Computed values

Task: estimate the SCAN+rVV10 result for the (0 1 0) face of monoclinic BeHg₅Te₆ (Cm, No. 8) (13.5 Å slab).
Answer: electron affinity 4.5 eV

Q: What does HSE give for the (1 0 0) face of monoclinic HfTiS₄ (P2₁, No. 4) (5.8 Å slab)?
A: The calculated band gap is 0.7 eV.

Q: What does GGA-PBEsol give for the (0 1 0) face of monoclinic Rb₂CaZn₂S₄ (C2/m, No. 12) (7.9 Å slab)?
A: The ionization energy is 4.2 eV.

Q: What does BLYP give for monoclinic Sr₂Pd₆Sn (C2/m, No. 12)?
A: The density of states within about 0.4 eV of the Fermi level is 0.387 states/eV per atom.

Q: What does r2SCAN+D3(BJ)-ATM give for an Ir-for-Sr substitution in tetragonal SrTiO₃ (I4/mcm, No. 140) (site fraction 1/8)?
A: The substitution energy is 11.0 eV.

Q: What does HSE06+D3 give for an isolated sheet of monoclinic In₃Ga₃SSe₅ (Cm, No. 8) (2-layer)?
A: The calculated smallest direct gap is 2.146 eV.

Q: What does GGA-PBEsol give for the (1 1 0) face of Heusler TiFe₂Al (4.1 Å slab) (remark: doubtful)?
A: The calculated band gap is 0.0 eV.

Q: What does HISS give for the (0 0 1) face of tetragonal Sn₅SSe₄ (I4/mmm, No. 139) (14.8 Å slab)?
A: The electron affinity is 3.8 eV.

Q: What does HSE give for the (1 0 0) face of tetragonal CaCu₂Al₂ (I4/mmm, No. 139) (8.3 Å slab)?
A: The calculated band gap is 0.0 eV.

Task: estimate the r2SCAN+SOC result for the (001) surface of SrCa2Ir (Cmcm) (13.8 Å film) (remark: doubtful: it includes the strain energy of another functional's geometry).
Answer: surface energy 0.5 J/m2

Task: estimate the HLE17 result for the (0001) face of trigonal AsTe₂ (P3̄m1, No. 164) (10.9 Å slab).
Answer: density of states within about 0.2 eV of the Fermi level 1.304 states/eV per atom

Q: What does MACE-MPA-0 (machine-learned potential) give for triclinic HfZr₃Nb₂V₂N₈ (P1, No. 1)?
A: The volume is 11 Å³/atom.

Q: What does r²SCAN give for the (110) surface of FeAs4 (C2/m) (10.5 Å film)?
A: The surface energy is 1.4 J/m2.

Q: What does r2SCAN+rVV10 give for the (0 0 1) face of triclinic Mn₂CuAs₂O₈ (P1̄, No. 2) (18.5 Å slab)?
A: The net moment is 0.8 μB/atom.

Q: What does r2SCAN+SOC give for the (0 0 1) face of monoclinic Pd₂Ag₅ (C2/c, No. 15) (11.0 Å slab) (remark: doubtful: it includes the strain energy of another functional's geometry)?
A: The surface energy is 1.3 J/m2.

Task: estimate the EAM (force field) result for orthorhombic MoPt₃ (Pmmm, No. 47).
Answer: volume 15 Å³/atom